DFT results

crystal; space group; case; functional; result
AlGa2P3 (100); I-4m2; 3.9 Å thick layer; DFT-PBEsol; electron affinity 3.76 eV
WMoC2; P-3m1; (10-10) surface, 10.1 Å film; DFT-PBEsol; work function 4.78 eV
ordered InP0.75Sb0.25; I-42m; neutral P-on-Sb antisite defect (P_Sb), pure-element reservoirs, 32-atom supercell; DFT-PBEsol; defect formation energy -0.32 eV
Cr3Te2Se (11-20); P-6m2; 3.8 Å thick layer; SevenNet-l3i5 (machine-learned potential); surface energy 0.26 J/m²